rhombohedral In3GaAl3Sb7 (R3m) | r2SCAN (remark: doubtful: the gap is so narrow that the bands may be inverted) | mean electron mass: 0.05 electron masses
triclinic Cu2InAlSe3S (P1) | HISS | mean electron mass: 0.18 electron masses
monoclinic Rb2HOCl (P21/m) | r2SCAN+D3(BJ)-ATM | mean electron mass: 0.43 electron masses
tetragonal SbAsO4 (I41md) | r2SCAN | mean electron mass: 0.64 electron masses
MgCdSnS3 (P3m1) | LDA | mean electron mass: 0.25 electron masses
AlInSi2O7 (C2) | r2SCAN | mean electron mass: 0.45 electron masses
Au2ZnSiS2Se2 (C2) | PBEsol | mean electron mass: 0.18 electron masses
tetragonal Li2Au2TiS4 (I-42m) | r2SCAN | mean electron mass: 0.53 electron masses
monoclinic Li2PbGeTe2SSe (Cm) | r2SCAN (remark: doubtful) | mean electron mass: 0.80 electron masses
tetragonal CuAl3As2Se2 (P-4m2) | r2SCAN (remark: doubtful) | mean electron mass: 0.44 electron masses
monoclinic Mg2Cd4S3Se3 (Cm) | r2SCAN (remark: doubtful) | mean electron mass: 0.25 electron masses
rhombohedral Ga2Al2P3N (R3m) | r2SCAN | mean electron mass: 0.20 electron masses
orthorhombic Hf2N2Te (Immm) | MVS (remark: doubtful) | mean electron mass: 0.40 electron masses
cubic TiRhBi (F-43m) | vdW-DF | mean electron mass: 0.70 electron masses
tetragonal Mg2Zn3O5 (I-4m2) | MS2 | mean electron mass: 0.24 electron masses
monoclinic Mg2HfGe3O10 (Cm) | PBEsol | mean electron mass: 0.39 electron masses
monoclinic Cs3KAu2AsP (Pm) | MS1 | mean electron mass: 0.49 electron masses
LiSrSb (P4/nmm) | SOGGA (remark: doubtful) | mean electron mass: 0.13 electron masses
tetragonal CdZn4Te4S (I-4) | LDA | mean electron mass: 0.09 electron masses
orthorhombic Rb3K3Te2F2 (Fmmm) | PBEsol | mean electron mass: 0.26 electron masses
monoclinic Sr2SiGeO6 (P21) | r2SCAN | mean electron mass: 0.44 electron masses
orthorhombic AlGaTe3 (Cmc21) | r2SCAN+rVV10 (remark: doubtful) | mean electron mass: 0.27 electron masses
orthorhombic CsAgO2 (Pmmm) | N12 | mean electron mass: 0.94 electron masses
rhombohedral AgRhSe2 (R3m) | r2SCAN | mean electron mass: 0.21 electron masses
orthorhombic BaSr2O3 (Cmcm) | r2SCAN+D3(BJ) | mean electron mass: 0.74 electron masses
monoclinic Ba2Sc2Ag2SeS5 (Cm) | r2SCAN | mean electron mass: 0.56 electron masses
MgBe4CdTe6 (P3) | r2SCAN (remark: doubtful) | mean electron mass: 0.42 electron masses
monoclinic scandium tantalate (P21/c) | LAK | mean electron mass: 0.70 electron masses
MgAgGaTe3 (Cm) | SCAN | mean electron mass: 0.10 electron masses
YTl2InCl6 (R3) | mBEEF | mean electron mass: 2.76 electron masses
trigonal Al6P2AsSb3 (P3m1) | AM05 (remark: doubtful) | mean electron mass: 0.38 electron masses
triclinic SnSi3O8 (P1) | PBEsol | mean electron mass: 0.83 electron masses